Calculated properties

## zinc-blende GaAs in F-43m, B_Ga-Sn_Ga pair
hybrid DFT (HSE06) results
binding energy (positive if they attract) (B_Ga(0) + Sn_Ga(+1) → B_Ga–Sn_Ga(+1)): 0.03 eV

## MgO in Fm-3m, Li on Mg's site next to interstitial H
hybrid DFT (HSE06) results
binding energy (positive if they attract) (Fermi level at the valence band's top): 0.83 eV
binding energy (positive if they attract) (Fermi level at mid-gap): 1.23 eV
binding energy (positive if they attract) (Fermi level at the conduction band's bottom): -0.31 eV
binding energy (positive if they attract) (between neutral defects): 6.37 eV